Simulation summary

crystal & space group & system & method & remark & result \\
\hline
gas-phase reaction Ir(C5Me5)(chd) → Ir(chd) + C5Me5 & - & chd: 1,3-cyclohexadiene & a collision-limit estimate on CCSD(T)//PBE0-D3(BJ) & not checked against measurements & maximum possible log10 k∞ at 200 °C, k∞ in s⁻¹ -36.5; maximum possible log10 k∞ at 300 °C, k∞ in s⁻¹ -26.3; maximum possible log10 k∞ at 400 °C, k∞ in s⁻¹ -19.1 \\
Ir on Pt's site beside a vacancy of S in free-standing monolayer 1T-PtS2 & - & - & rev-vdW-DF2 & not checked against measurements & formation energy when neutral (from fcc Ir, fcc Pt and α-S) 2.37 eV \\
the asymmetric 56.4° tilt grain boundary about [111], (-5 9 -4)/(-18 7 11) in fcc Ir & - & - & LAK + Landauer transport & the same calculation in r2SCAN missed its lab check; may depend on the cell's size; may not be converged & specific resistance 0.649 fΩ m²; electron reflection coefficient R (mean), (-5 9 -4) side incidence 56.0 %; electron reflection coefficient R (mean), (-18 7 11) side incidence 56.2 %; Landauer conductance divided by cross-sectional area 0.8648 ×10¹⁵ S/m² \\
scission by HF(aq) with CH3COOH(aq) of the Si–N bond in the Si(NHSiH₃)₂F-NHSiH₃ cluster model of SiN_x & - & with 3 extra water molecules treated explicitly, 1 mol L⁻¹ preassembled etchant, via an associative pathway & LC-ωPBE-D3(BJ)/SMD//B3LYP-D4 & this method missed its lab check; the change with temperature is unreliable; ωB97M-V's Si-N barriers are far below those from measured etch rates & common logarithm of the transition-state theory (TST) rate per bond per second with 1 molar pre-associated etchant at 80 °C 3.9 \\
H-terminated Si(001)-(2×1) under −3.0% biaxial strain & - & neutral As atom on Si's site, lateral cell area of 2.22 nm² & r²SCAN+rVV10 & this method missed its lab check & E_seg, 9th → 1st (outermost) layer (negative if favorable) 0.46 eV; ΔE_seg (L9 → L2), <0 favourable 0.06 eV; segregation energy to the 3rd atomic layer from the 9th, between the dimer rows (negative = energetically favored) 0.20 eV; segregation energy from layer 9 to layer 3 (beneath a dimer row), negative if favorable -0.01 eV; fourth-layer segregation energy between the dimer rows, referenced to the ninth layer, negative if favourable 0.10 eV; E(layer 4, under a dimer row) − E(layer 9) 0.00 eV \\
wurtzite AlN & P6₃mc, no. 186 & Si–O complex (Si(Al)–O(N)), lowest-energy structure taken separately for each charge & HSE06 & not checked against measurements & relaxation volume ΔV_rel of the 0 charge state 2.3 Å³; strain derivative of the formation energy in charge state 0 under tensile biaxial strain in the (001) plane -49 meV/%; minimum ∂E_form/∂ε over orientations, uniaxial tension along [100] with lateral relaxation, charge state 0 -47 meV/%; strain derivative of the defect formation energy for uniaxial stress along [100] (tensile strain positive), charge state 0, maximum over defect orientations 43 meV/% \\
bare C54-TiSi2(001) & - & C atom (in CO; bonded to O, and to 2 Si and Ti of the surface) of reacted CoCp(CO)2 (split into C5H5Co (on Si and Ti), CO (on Ti) and CO (on Si and Ti)), coverage 0.64 per nm² & RPBE ΔSCF on r²SCAN+rVV10 geometries & not checked against measurements; the thin slab distorts; the surface is metastable, as it has a lower form; other products may be lower & C 1s binding energy plus the adsorbate-free surface's work function, minus the 1s binding energy of C bonded to O and Co in gas-phase CoCp(CO)2 -5.04 eV \\
Mo(110) with adsorbed CCHCHCO & - & - & rev-vdW-DF2 & - & net adsorbate charge (Bader partitioning of the electron density) -2.00 e; adsorption-induced work function shift Δφ for a surface area of 1.12 nm² per adsorbate -0.26 eV; highest harmonic wavenumber of the adsorbate 3061 1/cm \\
I atom transfer from adsorbed AlClI₃ to the Al-terminated Al₃Ta(110) surface, leaving AlClI₂* & - & - & harmonic transition-state theory on optB88-vdW//rev-vdW-DF2 & the same calculation in rev-vdW-DF2 missed its lab check on barriers; a bond is so stretched that an adsorbate may be little more than its pieces & log10(kf/s⁻¹) at 200 °C 12.0; log10(kf/s⁻¹) at 300 °C 12.0; log10(kf/s⁻¹) at 400 °C 12.0 \\
H atom at an interstitial site inside a suspended 2H-WS₂ monolayer & - & - & dielectric-dependent range-separated hybrid r²SCAN & the same atoms are lower as another defect; such values missed their lab check & (+/0) level relative to the valence band maximum 1.87 eV; (+/0) level's depth below the conduction band minimum 1.05 eV; (+1/0) charge transition level relative to the vacuum level -4.56 eV \\
CsCl-type AlSc & - & - & r²SCAN+rVV10//rev-vdW-DF2 & counts from a magnetic state of an element, which rev-vdW-DF2 finds nonmagnetic & formation enthalpy -0.49 eV per atom \\
aniline adsorbed on a free monolayer of WSe2 & - & adsorbed as the whole molecule, 0.66 per square nanometre & r²SCAN+rVV10 & not checked against measurements & E_ads (negative for stable adsorption) -0.62 eV \\